First-principles data

Compound  Symmetry  System  Theory  Surface energy γ [J m⁻²]
MnP-type PdGe  Pnma  (001) surface  DFT (r2SCAN)  1.15